{"formula": "NO⁺ + Fe + 2e⁻ fragmentation channel of gas-phase Fe(NO) under electron ionization", "xc": "PBE0-D3(BJ)//ωB97X-D3(BJ)", "remark": "not checked against measurements; a ground state's spin is unsure", "reaction threshold energy from thermochemistry at 0 K [eV]": 10.93}
{"formula": "ZnEt2 adsorbed on bare InP(110)", "case": "non-dissociative adsorption, θ = 0.68 nm⁻²", "xc": "rev-vdW-DF2//r2SCAN+rVV10", "remark": "the same calculation in r2SCAN+rVV10 missed its lab check", "energy of adsorption, negative when adsorption is favorable [eV]": -0.81}